Computed values

Q: What does TPSS give for ZrHg3Se2Br6 (space group P21/c) (remark: doubtful: it includes the strain energy of another functional's geometry)?
A: The formation energy per atom is -0.8 eV/atom.